ωB97X-D3(BJ) predicts that gaseous B(NH2)(NHtBu)2⁺ (doublet, cation of: aminobis(tert-butylamino)borane) has a lowest Hirshfeld spin population on one tert-butylamido ligand of 0.40 and a highest Hirshfeld spin population on one tert-butylamido ligand of 0.62.